crystal, symmetry, case, theory, result
TaW2Al5, #123, -, r2SCAN meta-GGA, D(E) averaged from about 0.2 eV below to about 0.2 eV above E_F 0.606 states/eV per atom
MgNi4Sb2, R-3m, -, r2SCAN meta-GGA, D(E) averaged from about 0.2 eV below to about 0.2 eV above E_F 0.598 states/eV per atom
Hf4Ru3Zn, #123, at 8 GPa, AM05, D(E) averaged from about 0.2 eV below to about 0.2 eV above E_F 0.260 states/eV per atom
SnSi4C3Ge2, Imm2, -0.5% biaxial strain in the (100) plane, rev-vdW-DF2, D(E) averaged from about 0.2 eV below to about 0.2 eV above E_F 0.175 states/eV per atom; strain energy per atom 0.335 meV/atom; average in-plane stress (σ_xx + σ_yy)/2 (tensile > 0) -0.639 GPa